Calculated properties

When the 24 Zn atoms in amorphous InGaZnO4 of low density (4.75 g/cm³) (defect-free, quenched sample 8) is calculated with r2SCAN meta-GGA (remark: not checked against measurements; a learned potential made the glass), the initial-state ΔBE(Zn 1s), avg. of the 5 atoms bonded to 3 O vs. avg. of all Zn is 0.55 eV and the initial-state ΔBE(Zn 1s), avg. of the 17 atoms bonded to 4 O vs. avg. of all Zn is -0.15 eV.
When the 24 Zn atoms in amorphous In-Ga-Zn oxide (In:Ga:Zn = 4:2:3) (defect-free, quenched sample 1) is calculated with r2SCAN meta-GGA (remark: not checked against measurements; a learned potential made the glass), the initial-state ΔBE(Zn 1s), avg. of the 18 atoms bonded to 4 O vs. avg. of all Zn is -0.03 eV and the initial-state ΔBE(Zn 1s), avg. of the 5 atoms bonded to 5 O vs. avg. of all Zn is -0.07 eV.
We ran r2SCAN meta-GGA on the 24 Zn atoms in amorphous 1:3:2 indium-gallium-zinc oxide (defect-free, melt-quenched sample 5) (remark: not checked against measurements; a learned potential made the glass) and found that its initial-state ΔBE(Zn 1s), avg. of the 21 atoms bonded to 4 O vs. avg. of all Zn is 0.00 eV and its initial-state ΔBE(Zn 1s), avg. of the 3 atoms bonded to 5 O vs. avg. of all Zn is 0.03 eV.